DFT-r2SCAN run on IrRh₃Zr₄ [I4/mmm] finished: absorption of a small sphere in water (400 to 700 nm) = 18 μm²/μm³, absorption of a small sphere in water (700 to 1350 nm) = 5.9 μm²/μm³
DFT-r2SCAN run on HfVSb [I4/mmm] finished: resistivity times mean free path along worst axis = 29.1 ×10⁻¹⁶ Ω m²
r2SCAN shifted to the HSE06 gap run on Ba₃MoN₄ [Pbca] finished: onset of direct absorption at 1 per μm = 2.92 eV, computed onset above band gap = 0.12 eV, onset of direct absorption at 10 per μm = 3.26 eV, direct absorption at 589 nm = 0.00 per μm, efficiency of an ideal solar cell 0.5 μm thick by direct absorption = 5.6 %
r2SCAN+rVV10 run on BCl₁₅Pa₆ [Im3̄m] finished: band centre from the valence band top (filled shells, Cl 3p) = -4.85 eV
DFT-r2SCAN run on C₃Ge₃Sc₄Zr₂ [C2/c] finished: formation energy = -0.8 eV/atom
DFT-r2SCAN run on Dy₂Se₃ [Pnma] finished: volume = 24 Å³/atom
r2SCAN+U run on CsMgTiF6 [Imma] finished: electron density of states mass = 9.5 m_e, effective density of conduction states at 300 K = 7.4e+20 per cm³, distance to the next conduction band of its spin = 0.09 eV, distance to the conduction bottom of the other spin = 0.63 eV, hole mass = 37 m_e, hole density of states mass = 21 m_e
DFT-r2SCAN run on Al₆CaNi [P4/mmm] finished: elastic constant (C11) = 145 GPa, elastic constant (C12) = 32.6 GPa, elastic constant (C13) = 62.5 GPa, elastic constant (C33) = 133 GPa, elastic constant (C44) = 55.1 GPa, elastic constant (C66) = 49.1 GPa
DFT-r2SCAN run on In₅LaSc₄ [P4/mmm] (remark: metallic, and in good metals electrons carry most of the heat) finished: bulk over shear modulus = 2.85, longitudinal sound speed = 3.96 km/s, transverse sound speed = 1.94 km/s, mean sound speed = 2.17 km/s, Debye temperature = 225 K, minimum lattice thermal conductivity = 0.52 W/(m K)
r2SCAN+U run on F₆MnV [P1̄] finished: magnetisation = 0.66 T
DFT-r2SCAN run on Ge₃S₄Sr [Pm] finished: elastic constant (C46) = -0.3 GPa
DFT-r2SCAN run on Ca₄Hg₃Sb [I4/mmm] finished: permittivity at 633 nm (ε1) = -9.5, permittivity at 633 nm (ε2) = 14
DFT-r2SCAN run on Rh₆Sb₄Sc [P6̄m2] finished: electrons per atom (filled shells, Sc 3d) = 1.7, band centre from the Fermi level (filled shells, Sc 3d) = -2.32 eV, electrons per atom (filled shells, Rh 4d) = 8.5, band centre from the Fermi level (filled shells, Rh 4d) = -2.69 eV, electrons per atom (filled shells, Sb 5s) = 1.5, band centre from the Fermi level (filled shells, Sb 5s) = -10.69 eV
DFT-r2SCAN run on Gd₂Ge₂OSc₂ [I4/mmm], 155Gd Mössbauer parameters finished: isomer shift against a source in SmPd3 (Gd) = 0.50 mm/s, quadrupole coupling (Gd) = 1.05 mm/s, field gradient Vzz (Gd) = 2.39 ×10²¹ V/m², field gradient's asymmetry (Gd) = 0.00
r2SCAN+rVV10 shifted to the HSE06 gap run on Ac₃PuRb₃S₈ [R3̄m] finished: refractive index at long wavelengths = 2.06, electronic permittivity = 4.22, refractive index at 589 nm = 2.19, birefringence at long wavelengths = 0.159, birefringence at 589 nm = 0.255, onset of direct absorption at 1 per μm = 2.19 eV
r2SCAN+rVV10 run on PaHCl [R-3m] finished: volume = 18 Å³/atom
DFT-r2SCAN run on C₂EuO₆Tl [C2/c] finished: magnetisation = 0.50 T
DFT-r2SCAN run on AuGeSr [Pmmm] finished: states at Fermi level with spin-orbit coupling = 0.43 per eV per atom
DFT-r2SCAN run on Cu₂F₆KTl [Fm3̄m] finished: states at Fermi level with spin-orbit coupling = 0.20 per eV per atom
r2SCAN+rVV10 run on Br₆Cs₂NaTl [Fm3̄m] finished: mean Bader charge (Cs) = 0.87 e, mean Bader charge (Na) = 0.87 e, mean Bader charge (Tl) = 1.19 e, mean Bader charge (Br) = -0.63 e
DFT-r2SCAN run on Nb2Mn3Pt4 [C2/m] finished: states at the Fermi level per eV per atom of its element (Nb 4d) = 0.83, states at the Fermi level per eV per atom of its element (Mn 3d) = 0.42, states at the Fermi level per eV per atom of its element (Pt 5d) = 0.27
DFT-r2SCAN run on BaGe₄LuN₇ [P6₃mc] finished: distance to the next valence band = 0.01 eV
DFT-r2SCAN run on AuPdTiZn [F4̄3m] finished: mean Bader charge (Ti) = 1.56 e, mean Bader charge (Pd) = -0.81 e, mean Bader charge (Au) = -1.13 e, mean Bader charge (Zn) = 0.38 e
r2SCAN shifted to the HSE06 gap run on Cl₆Li₂Np [P4₂/mnm] finished: onset of direct absorption at 1 per μm = 4.32 eV, computed onset above band gap = 0.85 eV, onset of direct absorption at 10 per μm = 4.67 eV, direct absorption at 589 nm = 0.00 per μm, efficiency of an ideal solar cell 0.5 μm thick by direct absorption = 0.3 %